Calculations on Cr substituting for Pt (site 2 of 3) in Pt3SSe5 (P3m1) (1 in 12) with rev-vdW-DF2 yield a D(E) averaged from about 0.4 eV below to about 0.4 eV above EF of 0.225 states/eV per atom, a spin polarization ratio near the Fermi energy of 2.34 %, a total spin magnetic moment of the cell of 2.899 Bohr magnetons and a largest atomic spin magnetic moment of 2.810 Bohr magnetons.

With TPSS, we obtain for V₂AlC MAX phase (P6₃/mmc) a D(E) averaged from about 0.4 eV below to about 0.4 eV above EF of 0.540 states/eV per atom.